Crystal; Case; Method; Remark; Result
amorphous InGaZnO4 with a surface OH density of 6.9 nm⁻²; band of the O-H stretch of hydrogen-bonded OH bonded to Ga and In (one mode per cell) at the reacting site before the step O-H* + MoO2Cl2 → O-MoO2Cl* + HCl, simulation cell of 1.2 nm²; DFT (PBEsol); "not checked against measurements; one small patch, and a learned potential made the glass; rough, from few k-points"; absolute IR intensity A per cell (E ∥ surface, both directions summed) 2200 km/mol
bare Mo(110); "band of the rock of CH3 bonded to N (the 2nd highest in wavenumber of 4 such; one mode per cell) at the reacting site before the step NMe2* → NMe* + CH3* (earlier: NMe2 is adsorbed alone), 1.1 nm² cell"; DFT (PBEsol); not checked against measurements; IR intensity per cell with the field normal to the surface 0.0 km/mol